DFT results

crystal & space group & case & method & E_vac − E_F [eV] & measured \\
\hline
MgCo3B2 & P6/mmm & (20-21) surface, no spin & r2SCAN & 4.5 & - \\
Bi₃OTe₃(123̄1) surface & #176 & - & r2SCAN+rVV10 & 4.2 & - \\
dicobalt silicide(001) surface & #62 & - & r2SCAN & 4.6 & - \\
SrNi2In3 & P6/mmm & (10-10) surface, no spin & r2SCAN & 4.0 & - \\
IrMo₃(221) surface & #223 & - & r2SCAN & 4.3 & - \\
Mo₃As(110) surface & #223 & - & r2SCAN & 4.3 & - \\
ordered CoGe₀.₅Si₀.₅(102) surface & #4 & non-spin-polarized & r2SCAN & 4.7 & - \\
Al₆Os₂Ni₃(001) surface & #71 & non-spin-polarized & r2SCAN & 4.8 & - \\
HfZrN2 & P63/mmc & (10-11) surface & r2SCAN & 3.1 & - \\
AlFe₂(011̄1) surface & #164 & - & r2SCAN & 4.7 & - \\
Rh₃Ge₂(011̄1) surface & #164 & - & r2SCAN & 4.8 & - \\
Y₂ON(101̄4) surface & #166 & - & r2SCAN & 2.6 & - \\
Bi₄Ag₅Se₄S₅(211) surface & #139 & - & r2SCAN+rVV10 & 4.7 & - \\
Ga₂RhMg(110) surface & #63 & - & r2SCAN & 3.9 & - \\
GaSc₂Si₂(211) surface & #127 & - & r2SCAN & 4.1 & - \\
hcp rhenium(0001) surface & #194 & - & r2SCAN & 5.0 & work function 5.5 eV ((0001) face, highest value quoted for this orientation) \\